According to r2SCAN on PBEsol geometries, randomly placed Al vacancies in CoAl (#221) (2.8 per 100 lattice sites, or 6% of the Al sites, begun with parallel moments) (remark: this functional tends to overestimate metals' moments) has a mean size of an atom's magnetic moment of 0.01 μB and a largest size of an atom's magnetic moment of 1.39 μB.
At the r2SCAN on PBEsol geometries level, antisite disorder in CoSi (#198) (long-range order parameter 0.90, where 1 is ordered and 0 random, begun with parallel moments) (remark: this functional tends to overestimate metals' moments) shows a mean size of an atom's magnetic moment of 0.09 μB and a largest size of an atom's magnetic moment of 1.89 μB.
According to LDA on PBEsol geometries, randomly placed Ni atoms on Al sites in Ni3Al (#221) (2.9 per 100 lattice sites, or 12% of the Al sites, begun with parallel moments) (remark: any ferromagnetism of this host is weak, and may not be real) has a mean size of an atom's magnetic moment of 0.18 μB and a largest size of an atom's magnetic moment of 0.56 μB.
At the r2SCAN on PBEsol geometries level, randomly placed Os atoms on Al sites in OsAl (#221) (6.1 per 100 lattice sites, or 12% of the Al sites, begun with parallel moments) (remark: some moments ended antiparallel, which may not be the lowest order; this functional tends to overestimate metals' moments; relaxed without spin) shows a mean size of an atom's magnetic moment of 0.06 μB and a largest size of an atom's magnetic moment of 1.41 μB.